DFT results

TASK gives interstitial Ge near the interface of HfO2/SiO2 on Si0.75Ge0.25(001) strained to Si (0.9 Å into the Si0.75Ge0.25 from interface 4, the lower (001) face of Si0.75Ge0.25 against SiO2, bonded to 3 O at charge +2, bonded to 2 Si at charge -1) (remark: one site in one model; one charge is only metastable; its depth differs with its charge; the same calculation in HSE06 missed its lab check) a transition level above valence band of Si0.75Ge0.25 (+2/+1) of -0.57 eV and a transition level above valence band of Si0.75Ge0.25 (+2/0) of -0.46 eV.